Calculated properties

- NbW [No. 227], (1 1 1) surface, 7.4 Å film: r²SCAN surface energy 3.16 J/m^2
- Ag₂Cu₃ [No. 84], neutral silver vacancy, 30-atom cell: MS-B86bl N(E) within ~0.4 eV of EF 0.291 states/eV per atom